First-principles data

| Compound | Method | Highest zone-centre vibration of the computed cell [cm⁻¹] |
|---|---|---|
| B1 zinc oxide | SevenNet-l3i5 (machine-learned potential) | 464.4 |